Ba3Hf2SnO9 (No. 164) by LDA+U -> me* 0.73 mₑ
WFe2Ni (No. 123), at 2.5 GPa by r2SCAN -> DOS near EF (about ±0.2 eV) 0.497 states/eV per atom, avg. Fermi velocity vF 3.747 10⁵ m/s, electron spin polarization in an energy window around EF -46.13 %, maximum local spin moment 1.688 Bohr magnetons
Ge5C (No. 164) by r2SCAN (remark: without LO-TO splitting) -> maximum zone-center phonon frequency (no LO-TO splitting) 631 cm^-1
β-beryllia, +1.5% uniaxial strain along [100] by PBEsol -> minimum optical phonon frequency ω_min at the Γ point (imaginary modes negative) 184.0 cm^-1, one-third of the trace of the high-frequency dielectric tensor 3.050, n_avg (long-wavelength limit, mean over directions) 1.747; vs observed: unstrained BeO (hexagonal, P63mc): refractive index 1.719 (293 K); unstrained BeO (wurtzite, P63mc): electronic permittivity 3